Simulation summary

- monoclinic FeScAlVN<sub>4</sub> (space group No. 7): r2SCAN magnetic moment 0.00 Bohr magnetons per atom
- tetragonal intermetallic Mn<sub>2</sub>NiCu (space group No. 139): r2SCAN magnetic moment 0.00 Bohr magnetons per atom
- Mg3VO4 (space group P2/c): HSE06 magnetic moment 0.00 Bohr magnetons per atom
- BaZnAl2S5 (space group P21): r2SCAN magnetic moment 0.00 Bohr magnetons per atom
- orthorhombic zinc iron scandium oxide (Zn<sub>2</sub>FeScO<sub>5</sub>) (space group No. 29): r2SCAN+U magnetic moment 0.00 Bohr magnetons per atom
- ScSi3 (space group Cmcm): r2SCAN magnetic moment 0.00 Bohr magnetons per atom
- KNaNpO3 (space group C2/m): r2SCAN (remark: the magnetic order is undecided) magnetic moment 0.50 Bohr magnetons per atom
- trigonal intermetallic Ni<sub>2</sub>Pd<sub>3</sub> (space group No. 164): r2SCAN magnetic moment 0.00 Bohr magnetons per atom
- trigonal HfGe<sub>4</sub>Bi<sub>5</sub> (space group No. 164): r2SCAN+rVV10 magnetic moment 0.00 Bohr magnetons per atom
- cubic intermetallic VMnRuAl (space group No. 216): r2SCAN magnetic moment 0.25 Bohr magnetons per atom
- monoclinic copper tungsten oxide (CuWO<sub>3</sub>) (space group No. 8): r2SCAN magnetic moment 0.00 Bohr magnetons per atom
- cubic intermetallic FeCuSn (space group No. 216): r2SCAN magnetic moment 0.00 Bohr magnetons per atom
- monoclinic CaCoCrVSe<sub>6</sub> (space group No. 13): r2SCAN magnetic moment 0.00 Bohr magnetons per atom
- BiGaZrO5 (space group I4/mmm): r2SCAN+rVV10 magnetic moment 0.00 Bohr magnetons per atom
- monoclinic rubidium sodium chromium selenide (RbNaCrSe<sub>2</sub>) (space group No. 11): r2SCAN+rVV10 magnetic moment 0.00 Bohr magnetons per atom
- orthorhombic Ba<sub>2</sub>PF (space group No. 29): r2SCAN magnetic moment 0.00 Bohr magnetons per atom
- trigonal Zn<sub>3</sub>O<sub>2</sub>S (space group No. 143): r2SCAN+rVV10 magnetic moment 0.00 Bohr magnetons per atom
- orthorhombic yttrium scandium zirconium phosphide (Y<sub>2</sub>Sc<sub>2</sub>ZrP<sub>3</sub>) (space group No. 20): r2SCAN+rVV10 magnetic moment 0.00 Bohr magnetons per atom
- triclinic copper tungsten oxide (CuW<sub>2</sub>O<sub>6</sub>) (space group No. 1): r2SCAN magnetic moment 0.00 Bohr magnetons per atom
- monoclinic AlZrBO<sub>5</sub> (space group No. 15): r2SCAN magnetic moment 0.00 Bohr magnetons per atom
- cubic intermetallic TiCo<sub>2</sub>Pt (space group No. 225): r2SCAN magnetic moment 0.70 Bohr magnetons per atom
- hexagonal intermetallic Sc<sub>2</sub>Fe<sub>3</sub>Ru (space group No. 194): r2SCAN magnetic moment 1.04 Bohr magnetons per atom
- tetragonal vanadium nickel hydride (V<sub>2</sub>NiH<sub>6</sub>) (space group No. 139): PBEsol magnetic moment 0.00 Bohr magnetons per atom
- HfNbFe3Rh (space group P63mc): r2SCAN magnetic moment 0.00 Bohr magnetons per atom